{"formula": "KBa3Ru2O9", "sg": "P63/mmc", "case": "neutral O vacancy (6-fold site), 30-atom cell", "xc": "r2SCAN", "net spin magnetization integrated over the cell [μ_B]": 10, "largest on-site spin moment [μ_B]": 1.271}